Computed values

Compound & Functional & Remark & Electronic energy change of the reaction, ΔE [eV] & Reaction free energy ΔG(T = 200 °C, pi = 1 bar for each gas) [eV] & Reaction free energy ΔG(T = 300 °C, pi = 1 bar for each gas) [eV] & Reaction free energy ΔG(T = 400 °C, pi = 1 bar for each gas) [eV] \\
\hline
reaction Mo(PhMe)2(g) + 3 H2(g) → Mo(s) + PhMe(g) + 7/2 C2H4(g) & r2SCAN+rVV10//rev-vdW-DF2 & this method missed its lab check, putting depositions too far uphill & -0.07 & -0.84 & -1.08 & -1.31 \\